DFT results

| formula | symmetry | case | method | electronic DOS in a window of about ±0.4 eV centered on the Fermi energy [states/eV per atom] |
|---|---|---|---|---|
| HfSi | Pnma | on the lattice of TiSi | PBEsol | 0.226 |